Computed values

formula, space group, functional, reflectivity for light of wavelength 450 nm [%], reflectivity for light of wavelength 550 nm [%], reflectivity for light of wavelength 633 nm [%], reflectivity for light of wavelength 650 nm [%]
Pu2RuPb, P4/mmm, DFT (r2SCAN), 53, 55, 58, 58
La5Y3Se8, R-3m, r2SCAN+rVV10, 16, 34, 50, 55
Ba5Al5Sn, P-6m2, DFT (r2SCAN), 48, 49, 51, 51
SrMgNiZn2, Imm2, DFT (r2SCAN), 66, 68, 68, 68
Zr5As3S, P6_3/mcm, DFT (r2SCAN), 43, 61, 63, 64
Mg3CuIn, C2/m, DFT (r2SCAN), 79, 76, 68, 67
Y6As3P2Te, C2/m, DFT (r2SCAN), 35, 35, 34, 34
Y2Pt5Ga, I4mm, DFT (r2SCAN), 57, 60, 60, 60